1. baddeleyite-type HfO2, substitutional W impurity at the Hf site complexed with a substitutional Lu impurity at the Hf site, charge +1, atom: Lu with 7 O at 2.13 to 2.35 Å, part of the defect: r²SCAN QTAIM atomic charge of Lu in the ground state 2.21 e
2. clean a-Al2O3 slab, Cl atom (bonded to Ti, and to Al of the surface; one of 2 alike) of intact adsorbed TiCl4, at a coverage of 0.90/nm²: r²SCAN ΔSCF on r²SCAN+rVV10 geometries (remark: not checked against measurements; one small patch, and a learned potential made the glass; at best metastable, as a reacted form is lower) Cl 2p3/2 BE shift (reference: Cl attached to Ti in TiCl4 vapor) -0.69 eV, Cl 2p3/2 CLS in the initial-state approximation, relative to Cl bonded to Ti in isolated TiCl4 molecules -0.08 eV, Cl 2p3/2 BE shift due to final-state effects, referenced to Cl bound to Ti in TiCl4 vapor -0.61 eV
3. Ti-doped Σ27 (115)[1-10] symmetric tilt grain boundary in fcc Cu, 1.0 solute atoms/nm²: r²SCAN (remark: this method missed its lab check; may depend on the cell's size) strongest-binding-site segregation energy, relative to the most stable site in bulk Cu (negative if bound) -0.41 eV
4. elementary step CH3CH2I* → CH3CHI* + H* on F-covered Mo(110) with 10.7 preadsorbed F atoms per nm², slab cell with a surface area of 1.12 nm²: harmonic transition-state theory on RPBE//rev-vdW-DF2 (remark: the layer has a lower arrangement that the search missed; the layer rearranges into a higher form than its reference, and a lower one may exist) log10(k1/s⁻¹), forward step, T = 200 °C -3.9, log10(k1/s⁻¹), forward step, T = 300 °C -1.1, log10(k1/s⁻¹), forward step, T = 400 °C 0.9